ZrFe₄Si₂ [No. 136] / GGA-PBEsol / net magnetization: 0.43 μB/atom
Ti₂PdSi₂ [No. 127], V_Ti⁰ defect, 30 atoms per supercell / OFR2 / density of electronic states g(E) within roughly 0.4 eV on either side of the Fermi level: 0.604 states/eV per atom
Mg4Pt2Ag [R-3m], Cd substituting for Ag, 1 in 4 / LDA (remark: doubtful: it includes the strain energy of another functional's geometry) / substitution energy E_sub: 0.09 eV
Sc₅SeS₅(100) surface [No. 12], slab thickness = 5.5 Å / GGA-PBEsol / surface energy σ: 1.67 J m-2
HfTe [No. 129] / MS0 (remark: doubtful: it includes the strain energy of another functional's geometry) / ΔE_f: -0.70 eV atom⁻¹
In₃Al₂AsSb₄ [No. 119], S_As defect, substitution level 1/5 / vdW-DF3-opt1 / calculated occupied-unoccupied gap: 0.000 eV
TiRhAs [No. 62], Hf_Ti defect, substitution level 1/8 / GGA-PBEsol (remark: doubtful: the average over energy may be far from the value at the Fermi level itself, and can even change the other way) / density of electronic states g(E) within roughly 0.4 eV on either side of the Fermi level: 0.449 states/eV per atom
CdBr₂ [No. 166], two-dimensional crystal, 2L / MVS / m_e*: 0.36 m₀
Zr₄Cu₄AlGa₃ [No. 215] / r²SCAN / atomic volume: 17.7 A^3/atom
MgPt5As [P4/mmm], Sb substituting for As, 1 in 4 / GGA-PBEsol / substitution energy E_sub: 0.36 eV
Y3AsS2 [P-3m1], (11-20) surface, 7.9 Å film / GGA-PBEsol / density of electronic states g(E) within roughly 0.2 eV on either side of the Fermi level: 0.517 states/eV per atom
HfNi₃Zn₂(101̄0) surface [No. 164], slab thickness = 3.6 Å / HSE / electron work function: 3.44 eV
Sb2SeTe2, neutral Sb vacancy (next to 2 Se and 4 Te) in a sheet, 20-atom cell / HSE (remark: doubtful) / electron work function: 5.14 eV
AgHg₂InS₄(010) surface [No. 8], slab thickness = 4.1 Å / LDA / calculated bandgap: 1.95 eV
MnNiN₂ [No. 122], Pt_Ni defect, substitution level 1/8 / rMS-RPBEl / density of electronic states g(E) within roughly 0.4 eV on either side of the Fermi level: 0.674 states/eV per atom
Ni₂Ge₃O₈(100) surface [No. 12], slab thickness = 9.4 Å / HSE / net magnetization: 0.31 μB/atom
BaAg₂F₈ [No. 97], Zn_Ag defect, substitution level 1/6 / GGA-PBEsol (remark: doubtful) / calculated width of the largest electronic gap close to E_F: 1.428 eV
YPd₅Sn [No. 123], Y_Sn⁰ defect, 28 atoms per supercell / HSE / density of electronic states g(E) within roughly 0.4 eV on either side of the Fermi level: 0.203 states/eV per atom
SrAu₂SnSe₄(010) surface [No. 23], slab thickness = 7.9 Å / r²SCAN / calculated bandgap: 1.61 eV
YNi₃Ga₂ [No. 191], Sc_Y defect (6-fold site), substitution level 1/6 / r2SCAN+rVV10 / density of electronic states g(E) within roughly 0.4 eV on either side of the Fermi level: 0.516 states/eV per atom
Mo₇CrN₈ [No. 156], Bi_Mo defect (site 3 of 3), substitution level 1/14 / HSE (remark: doubtful: it includes the strain energy of another functional's geometry) / substitution energy E_sub: 5.05 eV
LaGaSe2 [Cmcm] / GGA-PBEsol / density of electronic states g(E) within roughly 0.2 eV on either side of the Fermi level: 0.146 states/eV per atom
Ba₂SnBi₂ [No. 127] / GGA-PBEsol (remark: without LO-TO splitting) / highest phonon wavenumber at q = 0 (without LO–TO splitting): 115 cm⁻¹
SrAuAg(110) surface [No. 62], slab thickness = 6.0 Å / GGA-PBEsol / surface energy σ: 0.88 J m-2
Co₂Ni₈Zn [No. 12] / PBEsol+DMFT / maximum dynamically screened moment of a d shell in the paramagnetic state: 1.158 μB / largest instantaneous d-shell magnetic moment: 1.710 μB / quasiparticle mass renormalization: 2.459
Hf₂Ni₂Zn₃(001) surface [No. 12], slab thickness = 11.6 Å / HSE / electron work function: 4.03 eV
ScZr₂Co(100) surface [No. 62], slab thickness = 12.3 Å / GGA-PBEsol / density of electronic states g(E) within roughly 0.2 eV on either side of the Fermi level: 1.279 states/eV per atom
PtAg₃ [No. 221], Au_Pt defect, substitution level 1/8 / AM05 / substitution energy E_sub: -0.41 eV
CrCo5 [Amm2] / GGA-PBEsol (remark: doubtful) / speed of sound (longitudinal, polycrystalline): 6.745 km/s / transverse acoustic velocity v_T in polycrystalline form: 3.803 km/s / θ_D^el: 579.3 K
Co₃Se₄O₁₀Cl₂ [No. 12], Ga_Co defect (site 1 of 2), substitution level 1/6 / r²SCAN / total spin moment per cell: 14 μB / highest spin moment of any atom: 2.586 μB
AsSe2 [C2/m], sheet, 3 layers / HSE12s / calculated bandgap: 1.24 eV
Sr2MgNiIn6 [P-3m1], (10-10) surface, 6.0 Å film / GGA-PBEsol / electron work function: 3.47 eV